Computed values

Ta2N3 (space group P-4m2), wavelength: 633, thickness: 10 by PBEsol => CIELAB yellow-blue coordinate b* -3, CIELAB chroma 3, α_sol (flat surface) 60 %, VLT of a 10 nm film 45 %, width of the photon-energy range with indefinite permittivity 0.64 eV
CaCu2Si (space group P6_3/mmc), wavelength: 555, thickness: 10 by PBEsol => CIELAB yellow-blue coordinate b* 5, CIELAB chroma 8, α_sol (flat surface) 40 %, light transmittance τv of a layer of thickness 10 nm under daylight illumination 42 %, width of the photon-energy range with indefinite permittivity 0.12 eV, polarization contrast in reflectance at 555 nm 9 points
Y3Pd2Pt4In3 (space group C2/m), wavelength: 633, thickness: 10 by PBEsol => CIELAB yellow-blue coordinate b* 16, CIELAB chroma 20, α_sol (flat surface) 34 %, light transmittance τv of a layer of thickness 10 nm under daylight illumination 50 %, width of the photon-energy range with indefinite permittivity 0.00 eV, polarization contrast in reflectance at 633 nm 11 points
Y8Ru4N3 (space group P4/mmm), wavelength: 633, thickness: 10 by r²SCAN+rVV10 => CIELAB yellow-blue coordinate b* 9, CIELAB chroma 10, α_sol (flat surface) 49 %, light transmittance τv of a layer of thickness 10 nm under daylight illumination 45 %, width of the photon-energy range with indefinite permittivity 0.31 eV, polarization contrast in reflectance at 633 nm 4 points
CaMg2Ag (space group Cmcm), wavelength: 350, thickness: 10 by PBEsol => CIELAB yellow-blue coordinate b* -5, CIELAB chroma 6, α_sol (flat surface) 22 %, light transmittance τv of a layer of thickness 10 nm under daylight illumination 29 %, width of the photon-energy range with indefinite permittivity 0.00 eV, polarization contrast in reflectance at 350 nm 10 points
LiGe (space group P4/mmm), wavelength: 633, thickness: 10 by PBEsol => CIELAB yellow-blue coordinate b* 13, CIELAB chroma 14, α_sol (flat surface) 16 %, light transmittance τv of a layer of thickness 10 nm under daylight illumination 31 %, width of the photon-energy range with indefinite permittivity 1.02 eV, polarization contrast in reflectance at 633 nm 7 points
BaMg2IrH8 (space group Pmmm), wavelength: 633, thickness: 10 by r²SCAN => CIELAB yellow-blue coordinate b* 10, CIELAB chroma 22, α_sol (flat surface) 62 %, light transmittance τv of a layer of thickness 10 nm under daylight illumination 90 %, width of the photon-energy range with indefinite permittivity 0.04 eV, polarization contrast in reflectance at 633 nm 40 points
ScNi4P2 (space group P42/mnm), wavelength: 633, thickness: 10 by PBEsol => CIELAB yellow-blue coordinate b* 3, CIELAB chroma 5, α_sol (flat surface) 42 %, light transmittance τv of a layer of thickness 10 nm under daylight illumination 36 %, width of the photon-energy range with indefinite permittivity 0.00 eV, polarization contrast in reflectance at 633 nm 5 points